Calculated properties

According to PBEsol, the (11-20) facet of TaNbC2 (P-6m2, no. 187) (4.5 Å film) has a surface energy of 2.84 J/m2.

According to PBEsol, the (110) facet of VAu4 (I4/m, no. 87) (13.6 Å film) has a surface energy of 1.45 J/m2.

According to PET-OMAD-S+D3(BJ) (machine-learned potential), the (110) facet of B3 ZnO (4.9 Å film) has a surface energy of 1.41 J/m2.

At the PET-OMAD-S (machine-learned potential) level, the (0001) surface of Pd3Zn (P63/mmc) (4.5 Å film) shows a surface energy of 1.48 J/m2.

According to PET-OMAD-S (machine-learned potential), the (001) facet of Ta2NbC3 (I4/mmm, no. 139) (6.7 Å film) has a surface energy of 1.63 J/m2.

At the PBE+D4 level, the (010) facet of Ca2GaSb (Amm2, no. 38) (9.2 Å film) (remark: doubtful: it includes the strain energy of another functional's geometry) shows a surface energy of 0.86 J/m2.

According to PBE, the (110) facet of WGeSi (I4mm, no. 107) (9.2 Å film) (remark: doubtful: it includes the strain energy of another functional's geometry) has a surface energy of 1.91 J/m2.

At the PBEsol level, the (0001) facet of HfZr3 (P63/mmc, no. 194) (7.6 Å film) shows a surface energy of 1.80 J/m2.